Crystal & Space group & System & Method & Remark & Surface energy γ [J/m^2] \\
\hline
NaCl-type lanthanum monoxide & - & (3 1 1) surface & r2SCAN+rVV10 & - & 1.28 \\
ordered Ge0.5Si0.5 & P21, no. 4 & (2 1 -2) surface & r2SCAN & may be polar & 1.40 \\
Nb2Fe2GeSi & Pmc21, no. 26 & (0 1 1) surface & r2SCAN & - & 2.51 \\
TaNb3Pt4In3Ga & I222, no. 23 & (0 1 1) surface & r2SCAN+rVV10 & - & 2.18 \\
IrSnSb (iridium tin antimonide) & F-43m, no. 216 & (3 3 1) surface & r2SCAN & - & 0.69 \\
Nb-Pt compound NbPt & Pmmn, no. 59 & (1 1 1) surface & r2SCAN & - & 2.30 \\
Ba2Ir & P-3m1 & (10-10) surface & r2SCAN+rVV10 & perhaps lowered by a distortion & 0.24 \\
Y6Mg6N4Se7Br2F2 & C2/m & (023) surface & r2SCAN & - & 0.74 \\
WO3 (tungsten(VI) oxide) & P31m, no. 157 & (10-10) surface & r2SCAN & - & 0.48 \\
AgAu2In3O6 (silver gold indium oxide) & C2/m, no. 12 & (1 3 -1) surface & r2SCAN+rVV10 & - & 0.97 \\
NiAl5O9 (nickel aluminum oxide) & Cc, no. 9 & (1 0 -1) surface & r2SCAN+U & may be polar & 1.83 \\
Hf-Au-Sn compound Hf3Au4Sn4 & Cm, no. 8 & (0 0 1) surface & r2SCAN & may be polar & 1.23 \\
W3Co3C (tungsten cobalt carbide) & Fd-3m, no. 227 & (1 1 0) surface & r2SCAN & - & 3.03 \\
monoclinic Ga2S3 & Cc & (130) surface & r2SCAN & - & 0.55 \\
MnPd4I & I4/mmm & (001) surface & r2SCAN & - & 0.08 \\
Y-Pt-Al compound Y4Pt9Al24 & P-1, no. 2 & (1 -1 0) surface & r2SCAN & - & 1.67 \\
Sc4InGa & P-6m2 & (11-20) surface & r2SCAN & - & 1.17 \\
ordered GaSb0.75As0.25 & I-42m, no. 121 & (2 1 1) surface & r2SCAN+rVV10 & - & 0.78 \\
PbTi3O7 (lead titanium oxide) & P21/m, no. 11 & (1 0 0) surface & r2SCAN & - & 0.64 \\
Ti3AlC2 & P63/mmc & (10-10) surface & r2SCAN & - & 2.15 \\
Sc2Hf3B2C4 & Cmcm & (131) surface & r2SCAN & - & 1.89 \\
Rb-Cu-Au compound RbCuAu4 & Cmmm, no. 65 & (2 0 1) surface & r2SCAN & - & 0.68 \\
Sc2Rh3Ga9 & C2/c & (312) surface & r2SCAN & - & 1.49 \\
Y2ThSiON4 & I4/mcm & (111) surface & r2SCAN & - & 1.74 \\